Simulation summary

| Formula | Space group | System | Functional | Remark | Result |
|---|---|---|---|---|---|
| a shorted capacitor of polar (Pca21) Hf0.5Zr0.5O2 (001) between Co-ended CoSi2(001) electrodes | - | 8 cation planes thick, ordered alloy, fluorite-type CoSi2 strained to fit the film, abrupt single-domain model, polarization counted from cubic fluorite, polarized from bottom to top, with one O vacancy in the outermost layer at the bottom interface, one per 53 Å², neutral cell | RPBE on r²SCAN+rVV10 geometries | not checked against measurements; the electrode is strained by up to 5.1% | ΔE_vac (ref. O2, 0 K, uncorrected) 3.84 eV |
| gaseous SnF4⁺ | - | doublet, cation of: tin tetrafluoride | ωB97X-D3(BJ) | - | Hirshfeld partial charge on tin 1.25 e; algebraically smallest Hirshfeld charge of an individual fluorine atom -0.14 e; maximum F partial atomic charge (Hirshfeld) 0.02 e; Hirshfeld spin population on the Sn atom -0.01; least positive Hirshfeld spin population of any fluorine atom -0.01; most positive spin population of an individual fluorine atom from Hirshfeld analysis 0.51 |
| polar orthorhombic (Pca21) HfO2 with Si on 6.25% of the cation sites | - | (001) film at -1% biaxial strain, one quasi-random Hf30Si2O64 cell, single domain, axis 1 the long one and 3 along the polarization as counted from fluorite | DFT-LDA | not checked against measurements | stiffness matrix element C44 91 GPa; stiffness matrix element C55 75 GPa; stiffness matrix element C66 126 GPa |
| amorphous multicomponent oxide with In, Ga and Zn cations in a mole ratio of 4:2:3 | - | O atom (bonded to 1 In, 1 Ga and 1 Zn; 3.17 Å from the defect) at an O vacancy holding two H (charge +2; as one H on metal and a hydroxyl; the missing O was bonded to 3 In and 1 Zn; nearest metals In at 2.0 Å, Zn at 2.1 Å, In at 2.3 Å, In at 2.7 Å and Ga at 3.1 Å) | r2SCAN meta-GGA | such values missed their lab check; a learned potential made the glass | ¹⁷O quadrupolar coupling constant C_Q 5.00 MHz; quadrupolar asymmetry parameter ηQ 0.40 |
| Ca2Pd2Ga | C2/c | r2SCAN structure, axes b < c < a | PBEsol + Boltzmann transport with a constant mean free path | not checked against measurements | transverse orbital magnetoresistance Δρ/ρ at Bλ = 100 T nm (averaged over three axes) 3.1 %; transverse orbital magnetoresistance Δρ/ρ at Bλ = 1000 T nm (averaged over three axes) 59 %; longitudinal Lorentz-force magnetoresistance Δρ/ρ0 (three-axis mean, B × mean free path = 100 T nm) 1.5 %; longitudinal Lorentz-force magnetoresistance Δρ/ρ0 (three-axis mean, B × mean free path = 1000 T nm) 27 % |
| Ca-substituted polar orthorhombic ZrO2 with Ca on 3.12% of cation sites and 1.56% of the O sites vacant to compensate it | - | (111) film at +2% biaxial strain, one quasi-random Zr31CaO63 cell | r²SCAN+rVV10 | - | average dynamical charge of Ca, Born (transverse) 2.53 e; average dynamical charge of Zr, Born (transverse) 5.34 e; average dynamical charge of O, Born (transverse) -2.67 e |
| gas-phase dissociative ionization e⁻ + SiMe3(iBu) → SiMe3 + iBu⁺ (rearranged) + 2 e⁻ | - | - | ωB97M-V//ωB97X-D3(BJ) | not checked against measurements | thermodynamic threshold (T = 0 K) 10.23 eV |
| underdense amorphous InGaZnO4 of density 4.75 g/cm³ | - | 15 O atoms (those within 4 Å of the defect) at an O vacancy holding two H (charge 0; as two H on metals; the missing O was bonded to 1 In and 3 Zn; nearest metals Zn at 1.9 Å, In at 2.0 Å, Zn at 2.1 Å, Zn at 2.9 Å and Zn at 3.1 Å) | r2SCAN meta-GGA | not checked against measurements; a learned potential made the glass | initial-state contribution to the mean oxygen 1s binding-energy shift from the same atoms in the absence of the defect -0.06 eV |